Computed values

Formula, Symmetry, Case, Method, Result
In2B2PAs3, Cm, -, HSE06, E_f 0.11 eV atom⁻¹
Ta1 Ti1, "P4/mmm, No. 123", -, r2SCAN, density of states N(E) averaged over approximately EF ± 0.2 eV 1.962 states/eV per atom; mean Fermi velocity ⟨vF⟩ 3.788 10⁵ m/s
Al8 Hf1 Sc3, "P3m1, No. 156", -, PBEsol, density of states N(E) averaged over approximately EF ± 0.4 eV 0.543 states/eV per atom; Hill shear modulus 76.09 GPa; Young's modulus (Voigt–Reuss–Hill average) 181.9 GPa; elastic stiffness c11 212.2 GPa; elastic stiffness c12 44.78 GPa; elastic stiffness c13 48.83 GPa
Li3Cl2At, Imm2, -1.2% biaxial strain in the (001) plane, HSE06, calculated band gap 4.09 eV